* TiN(111)/o-Hf₀.₅Zr₀.₅O₂/TiN(111) capacitor, O vacancy (1.4 Å outside the electrode's outer plane that the polarization points away from; nearest its centre are Ti at 2.0 Å, Hf at 2.1 Å and Ti at 2.2 Å) in a stack: PBEsol on r2SCAN geometries (remark: atoms' shifts narrowly missed their lab check; one small model of the interface; the stack's own moments are left out) initial-state Ti 2p binding-energy shift caused by the defect (one atom 3.7 Å from the defect's centre) 0.00 eV, initial-state Ti 2p binding-energy shift caused by the defect (one atom 3.8 Å from the defect's centre) 0.04 eV